Computed values

r²SCAN predicts that orthorhombic lithium scandium telluride (LiScTe₂) (space group Imm2, No. 44) has a ΔE relative to the P-3m1 configuration of 42.94 meV per atom.